Computed values

Q: What does vdW-DF2 give for the (0001) face of Mg6Ir2Rh [P-3m1, #164] (8.4 Å film)?
A: The WF is 3.48 eV.

Q: What does GGA-PBEsol give for a thin film exposing the (001) face of Au6Ag5In (about 12 Å thick ({110} on the underlying tetragonal axes), with Hg for the outermost Au)?
A: The average nearest-neighbour interatomic distance is 2.857 angstrom, the vertical distance between the top and bottom atoms is 10.65 angstrom and the distance from a substituent to the closest unsubstituted atom of the slab is 2.881 angstrom.

Task: estimate the BEEF-vdW result for the (110) face of MnFe4PtNi4 [P4mm, #99] (7.2 Å film).
Answer: total magnetic moment per atom 1.79 μB per atom

Task: estimate the HSE06 hybrid DFT result for the (010) face of Ga2AlP2Sb [Imm2, #44] (12.0 Å film).
Answer: electron affinity (EA) 4.12 eV

Q: What does GGA-PBEsol give for S substituting for B in HfB2 [P-3m1] (1 in 36)?
A: The density of states within about 0.4 eV of the Fermi energy is 0.171 states/eV per atom.

Q: What does rSCAN give for Dion–Jacobson CsBiNb2O7?
A: The computed largest gap near EF is 2.966 eV and the computed highest occupied to lowest unoccupied eigenvalue gap is 2.966 eV.

Task: estimate the v2-sregTM result for K2Cu2Si3C [I4mm, #107].
Answer: effective mass of electrons 0.44 m₀

Task: estimate the r2SCAN meta-GGA result for the (100) face of Y3BiTe2 [C2/m, #12] (12.3 Å film).
Answer: E_surf 0.42 J/m²